When KVPO₄·H₂O (Pmn2₁, orthorhombic) is calculated with r²SCAN+U, the H–O nearest-neighbor distance is 0.98 Å, the P–O nearest-neighbor distance is 1.52 Å, the V–O nearest-neighbor distance is 2.10 Å and the K–O nearest-neighbor distance is 2.66 Å.
We ran r2SCAN on In₂AlF₉ (P321, trigonal) and found that its Al–F nearest-neighbor distance is 1.81 Å and its In–F nearest-neighbor distance is 2.06 Å.
We ran r2SCAN on Tm5Zr3Ni16As12 (P-62m) and found that its Ni–As nearest-neighbor distance is 2.24 Å, its Zr–As nearest-neighbor distance is 2.65 Å and its Tm–As nearest-neighbor distance is 2.91 Å.
We ran r2SCAN on V₃Cr₂Fe (P4/mmm, tetragonal) and found that its V–Cr nearest-neighbor distance is 2.53 Å and its V–Fe nearest-neighbor distance is 2.54 Å.
We ran r²SCAN+rVV10 on TlDyCdCl₆ (P-31c, trigonal) and found that its Cd–Cl nearest-neighbor distance is 2.63 Å, its Dy–Cl nearest-neighbor distance is 2.64 Å and its Tl–Cl nearest-neighbor distance is 3.16 Å.
When Sr4BiPI2 (P2/m) is calculated with r²SCAN+rVV10, the Sr–P nearest-neighbor distance is 3.04 Å, the Sr–Bi nearest-neighbor distance is 3.22 Å and the Sr–I nearest-neighbor distance is 3.49 Å.
When Pb₂MgSnCl₈ (P2/m, monoclinic) is calculated with r²SCAN+rVV10, the Mg–Cl nearest-neighbor distance is 2.52 Å, the Sn–Cl nearest-neighbor distance is 2.80 Å and the Pb–Cl nearest-neighbor distance is 2.86 Å.
We ran r2SCAN on Ir₂FeAl (P4/mmm, tetragonal) and found that its Ir–Al nearest-neighbor distance is 2.59 Å and its Ir–Fe nearest-neighbor distance is 2.59 Å.
We ran r2SCAN on TiNbMoGa (P4mm, tetragonal) and found that its Ti–Mo nearest-neighbor distance is 2.74 Å, its Nb–Mo nearest-neighbor distance is 2.75 Å and its Ti–Ga nearest-neighbor distance is 2.76 Å.
When ZnSe₂O₅ (C2/c, monoclinic) is calculated with r2SCAN, the Se–O nearest-neighbor distance is 1.66 Å and the Zn–O nearest-neighbor distance is 2.08 Å.
We ran r2SCAN on KRaEuWO6 (F-43m) and found that its W–O nearest-neighbor distance is 1.93 Å, its Eu–O nearest-neighbor distance is 2.30 Å, its K–O nearest-neighbor distance is 3.00 Å and its Ra–O nearest-neighbor distance is 3.00 Å.
When LaBi (Fm-3m, cubic) is calculated with r²SCAN+rVV10, the La–Bi nearest-neighbor distance is 3.31 Å.